Simulation summary

According to DFT-HSE06, lithium ruthenium iridium oxide (Li4RuIrO6) in #5 (biaxial ε∥ = +2.4%, (010) plane) has a maximum local spin moment of 1.993 Bohr magnetons.
At the DFT (LDA) level, Bi4Ti3O12 in C2/m (+1.6% biaxial strain in the (001) plane) shows an average electron effective mass of 0.60 mₑ.
At the SevenNet-0+D3(BJ) (machine-learned potential) level, SSe3W2 in #164 (P-3m1 ordering, 20% unlike pairs) shows a volume of 19.4 Å³ per atom.
According to SevenNet-l3i5 (machine-learned potential), hafnium tungsten nitride (HfWN2) in #164 (biaxial ε∥ = +0.5%, (10-10) plane) has an energy relative to the unstrained structure of 0.935 meV atom⁻¹ and an average in-plane stress (σxx + σyy)/2 (tensile > 0) of 2.655 GPa.
At the DFT-r2SCAN level, manganese selenide (Mn3Se2) in #99 (+6.75% shear deformation between [100] and [001]) (remark: doubtful) shows an energy relative to the unstrained structure of 2.501 meV atom⁻¹ and a shear stress of 0.603 GPa.
According to DFT-PBE, BiGeInSe4 in #119 (remark: doubtful: it includes the strain energy of another functional's geometry) has a formation energy of -0.25 eV atom⁻¹.
According to DFT (LDA), bismuth gold aluminum selenide (Bi2AuAlSe5) in #156 has a calculated bandgap of 0.00 eV.
According to DFT-PBEsol, TlMnF4 in P-43m has a volume of 21.1 Å³ per atom.
At the DFT-PBE level, a 2D slab of manganese iron telluride (MnFeTe2) (uniaxial strain of +2% in the sheet plane, transverse to the shortest primitive vector) shows a WF of 4.31 eV.
According to PET-OMat-S (machine-learned potential), cadmium copper oxide (CdCu3O4) in #221 has a lowest zone-center optical phonon frequency (negative if imaginary) of 53.08 cm-1.
According to PBE0@PBE, a 2D slab of Ga3SeTe2 (both in-plane lattice constants changed by +3%) (remark: doubtful) has an electron affinity (EA) of 3.58 eV.
According to PW91, PtNi3 intermetallic in #12 (spin-polarized, FM) has a net magnetization of 0.58 μB per atom. In experiments on Ni0.75Pt0.25 (alloy), the saturation moment per atom is 0.44 μB.
According to DFT-HSE06, GePbSSe in #31 (remark: doubtful: the step to a band edge, which was taken from another method's bands, may not hold here) has a calculated minimum direct band gap of 0.704 eV.
According to LDA (VWN), Sc2FeAl3 intermetallic in #166 (at the lattice parameters of Lu2FeAl3) has a net magnetization of 0.27 μB per atom.
According to WC, TiMoCoAl intermetallic in #47 has a near-Fermi-level density of states (DOS, window half-width ≈ 0.2 eV) of 1.048 states/eV per atom and a mean magnitude of the group velocity on the Fermi surface of 3.077 10⁵ m/s.
According to DFT-PBEsol, lithium yttrium zinc germanide (LiYZn4Ge4) in #99 has a ρ of 5.921 g/cm^3, a ⟨dNN⟩ of 2.569 Å, a unit-cell parameter a of 4.141 Å, a c lattice constant of 10.60 Å and a mean bond length between the Y site and its 16 nearest neighbours of 3.262 Å.
At the DFT-PBEsol level, cubic BiK3 shows a unit-cell parameter a of 8.534 Å, a ρ of 3.486 g/cm^3 and a ⟨dNN⟩ of 3.696 Å. As measured, BiK3 (Fm-3m) has a = 8.805 Å (BiF3 type). As measured, BiK3 (hexagonal, P63/mmc) has a density of 2.98 g/cm³ (calculated (X-ray) density).
At the MACE-MPA-0 (machine-learned potential) level, Ge3Si2Sn in #156 (uniaxially strained by -1% along [1-100]) shows an energy relative to the unstrained structure of 0.663 meV atom⁻¹ and a uniaxial stress (+ tensile, − compressive) of -0.876 GPa.
According to PET-OMat-S (machine-learned potential), hafnium vanadium tungsten silicide (HfVW2Si4) in #25 (remark: without LO-TO splitting) has a top zone-centre optical mode of 416 cm-1.
At the PET-OMat-S (machine-learned potential) level, Cd2GeHfO6 in #146 shows a G_Hill of 79.87 GPa, a Young's modulus (Voigt–Reuss–Hill average) of 207.1 GPa, an elastic stiffness coefficient c11 of 324.4 GPa, an elastic stiffness coefficient c12 of 142.8 GPa, an elastic stiffness coefficient c13 of 112.2 GPa and an elastic stiffness coefficient c33 of 201.2 GPa.
At the DFT-PBEsol level, hafnium titanium nitride (HfTiN2) in #123 (biaxial ε∥ = +2%, (001) plane) shows a lowest zone-center optical phonon frequency (negative if imaginary) of 197.0 cm-1.
According to DFT-PBEsol, a 2D slab of indium gallium sulfide (InGaS2) (at the lattice parameters of InGaSe2) (remark: doubtful) has a VBM depth below vacuum of 6.05 eV.
According to DFT-PBE, GeSi5C6 in P3m1 (-4.5% biaxial strain in the (0001) plane) has a unit-cell parameter a of 2.981 Å, a c lattice constant of 15.48 Å, a ρ of 3.974 g/cm^3, a ⟨dNN⟩ of 1.849 Å, a minimum first-shell coordination distance d_min of C of 1.842 Å and a longest C bond length in the first coordination shell of 1.985 Å.
At the vdW-DF-cx level, bismuth cobalt iron oxide (Bi2CoFeO6) in #146 (remark: doubtful: the gap is so narrow that the bands may be inverted) shows an average electron effective mass of 1.21 mₑ.
According to DFT-PBE, Na2AgSn intermetallic in #194 (at the lattice parameters of Na2MgSn) has a lowest zone-center optical phonon frequency (negative if imaginary) of 33.86 cm-1.
At the HSE06@PBE level, AlB5P6 in #8 (uniaxially strained by -0.8% along [100]) shows a calculated minimum direct band gap of 2.171 eV.
According to DFT-PBEsol, Sn2Si3CGe4 in Imm2 has a volume of 21.2 Å³ per atom.
At the DFT-r2SCAN level, copper bismuth bromide (CuBiBr4) in #166 shows a ρ of 5.718 g/cm^3, a ⟨dNN⟩ of 2.539 Å, a unit-cell parameter a of 5.622 Å, a c lattice constant of 18.85 Å and a mean first-shell distance ⟨R⟩ for the Br site of 3.363 Å.
According to LAK, GeSiSn in #44 (uniaxially strained by +1% along [100]) has an energy relative to the unstrained structure of 0.920 meV atom⁻¹ and a uniaxial stress (+ tensile, − compressive) of 1.094 GPa.
According to TPSS, TaMo4 in Fmmm has a near-Fermi-level density of states (DOS, window half-width ≈ 0.2 eV) of 0.538 states/eV per atom.
At the DFT-PBEsol level, HfFe2 intermetallic in #227 (spin-paired calculation) shows a volume of 13.0 Å³ per atom.
According to DFT (LDA), NiCu7In4 in P-3m1 (remark: doubtful: it includes the strain energy of another functional's geometry) has a formation energy of 0.06 eV atom⁻¹.